r²SCAN gives YNiP in P6_3/mmc, no. 194 a mean Bader charge (Y) of 1.76 e, a mean Bader charge (Ni) of -0.49 e and a mean Bader charge (P) of -1.27 e. r²SCAN gives SrCuZn2 in R-3m, no. 166 a mean Bader charge (Sr) of 1.34 e, a mean Bader charge (Cu) of -0.58 e and a mean Bader charge (Zn) of -0.38 e. r2SCAN+U+rVV10 gives FeI2F2 in Cmmm, no. 65 a mean Bader charge (Fe) of 1.61 e, a mean Bader charge (I) of -0.07 e and a mean Bader charge (F) of -0.73 e. r²SCAN gives Ac2N2Se in C2/c, no. 15 a mean Bader charge (Ac) of 1.95 e, a mean Bader charge (N) of -1.24 e and a mean Bader charge (Se) of -1.42 e. r²SCAN gives La4PtSn3 in Pmm2, no. 25 a mean Bader charge (La) of 1.39 e, a mean Bader charge (Pt) of -1.76 e and a mean Bader charge (Sn) of -1.26 e. r2SCAN+U predicts that Li3Mn(PO4)2 in C2/c, no. 15 has a mean Bader charge (Li) of 0.91 e, a mean Bader charge (Mn) of 1.93 e, a mean Bader charge (P) of 3.87 e and a mean Bader charge (O) of -1.55 e. r²SCAN predicts that Mg2Mn3VS8 in C2/m, no. 12 has a mean Bader charge (Mg) of 1.68 e, a mean Bader charge (Mn) of 1.36 e, a mean Bader charge (V) of 1.60 e and a mean Bader charge (S) of -1.13 e. r2SCAN+U+rVV10 predicts that (NH4)2Cu3(PO3F)4 in P21/c has a mean Bader charge (N) of -1.19 e, a mean Bader charge (H) of 0.51 e, a mean Bader charge (Cu) of 1.34 e, a mean Bader charge (P) of 3.88 e, a mean Bader charge (O) of -1.49 e and a mean Bader charge (F) of -0.84 e.